Calculated properties

formula	space group	system	functional	remark	result
FeAsO4	#60	-	r²SCAN+U	-	calculated smallest direct band-gap energy Eg,dir 2.54 eV; calculated SOC-corrected band gap 2.50 eV
Hf2Ti3GeO12	#2	-	HSE06	-	calculated smallest direct band-gap energy Eg,dir 4.72 eV
K5MnZrTaO5F6	#129	-	PBEsol+U, of the electrons alone, at long wavelengths	-	index of refraction (n) 1.758; double refraction 0.208
cubic GeTe	Fm-3m	carriers: holes	HSE06	-	smallest principal hole effective mass in HSE06 without spin-orbit coupling 0.04 m_e; HSE06 hole effective mass along the heaviest direction without SOC 0.04 m_e; assured hole density-of-states effective mass (HSE06, without SOC) 0.16 m_e; non-SOC HSE06 hole complexity factor 8.8; assured hole Fermi surface complexity factor (HSE06, without SOC) 8.7; minimum vertical VB1–VB2 splitting near the valence band edge (HSE06, no SOC) 1.22 eV
CsNaCaI4	Pnma	-	r2SCAN	-	magnetic moment 0.0 μ_B/atom
RuBe2Si	#123	-	PBEsol	-	volume 11 Å³ per atom
AlZr4N3	#194	no spin	r2SCAN	-	ΔEf -1.6 eV atom⁻¹
Mg5Ga6O14	#2	-	r2SCAN	-	modulus of elasticity in shear 104 GPa; Young's modulus (Y) 261 GPa
InAlSe3	#8	bands: hse06, direction: fastest, kelvin: 300, field: 100, length: 50	ensemble Monte Carlo (on r²SCAN's valleys corrected by HSE06)	-	mean electron velocity over the first 50 nm of travel (E = 100 kV/cm) 2.43 10⁷ cm/s; MC-simulated electron mobility μn along the applied field 440 cm²/Vs
Pd4Cu2AgH3	I4mm	-	linear response in PBEsol	-	electron-phonon coupling constant 0.27
Na2Zn11Al6	R-3m	wavelength: 633, thickness: 10	PBEsol, from the optical spectrum	-	free-carrier plasma energy 5.04 eV
LuAgMg2S4	Cmmm	-	r²SCAN+rVV10	-	volumetric mass density 4.99 g/cm^3; energy above the convex hull of competing phases 51 meV per atom; E_coh per atom 4.52 eV atom⁻¹
CuNi3O4	#140	-	r²SCAN+U+rVV10	-	modulus of elasticity in shear 93 GPa; Young's modulus (Y) 243 GPa
Ta8CN7	Fm-3m	-	r2SCAN	-	modulus of elasticity in shear 137 GPa; Young's modulus (Y) 364 GPa
BaB6O4N4	#15	-	HSE06	-	ΔEf -2.0 eV atom⁻¹
(210) NdBiBr surface	#129	-	r²SCAN+rVV10	-	E_surf 0.5 J/m^2
TiTa2O3	#123	-	Meep, on r²SCAN+U	-	extinction ratio of the wire-grid polarizer at 365 nm 19.8 dB; wire grid polariser transmission at 365 nm 64 %
LiIr3O8	#12	-	r2SCAN	-	K0 185 GPa
Nb2RhB2	#128	-	r2SCAN	-	calculated electronic band gap 0.0 eV
LuBiO3	R3c	-	G0W0 with spin-orbit coupling	-	calculated electronic band gap 4.1 eV
NiAs-type IrSn	-	-	r2SCAN	-	modulus of elasticity in shear 63 GPa; Young's modulus (Y) 169 GPa
Ba2SrY2Cu2PtO10	C2/m	-	Boltzmann equation in r²SCAN+U	without scattering by spins	κ_lat anisotropy ratio (max/min) at 300 K from BTE calculations using r2SCAN with a Hubbard U correction 1.53; r2SCAN+U BTE phonon thermal conductivity κph in the direction of poorest heat conduction at 300 K 2.93 W/(m·K); κl,avg at T = 300 K from r²SCAN+U 3.87 W/(m·K)
MgBe2V2O8	#147	temperature: 300	Boltzmann equation in the hybrid HSE06	-	direction-averaged lattice thermal conductivity κ_lat at 300 K from the HSE06 phonon BTE 12.00 W/(m·K); κL along the lowest-κL direction (HSE06, 300 K) 9.00 W/(m·K); κL,max/κL,min at 300 K (HSE06, BTE) 1.50; average fractional linewidth Γ/ω at T = 300 K from the HSE06 phonon BTE 1.32 %; relative weight of the Wigner coherence term in κ_lat at 300 K (BTE with the HSE06 hybrid functional) 2.96 %
NaCoMnGeO6	P312	temperature: 300	Boltzmann equation in r²SCAN	without scattering by spins	average κL at 300 K (BTE, r2SCAN) 13.53 W/(m·K); κ_lat along the lowest-conductivity axis (T = 300 K, r²SCAN) 1.41 W/(m·K); r2SCAN anisotropy ratio (max/min) of the lattice thermal conductivity κL at 300 K 13.9